Compound	System	Functional	d_Si-C (new bond, final state) [Å]	d_H-C (new bond, final state) [Å]
otherwise H-covered 4H-SiC(000-1)	reaction SiH3CH3(g) → SiH2CH3* + H* (dissociative adsorption) at two neighbouring top atoms (bare C and bare C), 0.98 nm² cell	r2SCAN+rVV10	1.87	1.10